crystal, functional, remark, relative total energy (R3m phase taken as zero) [meV per atom]
wurtzite SiC, LAK, doubtful: it includes the strain energy of another functional's geometry, 3.32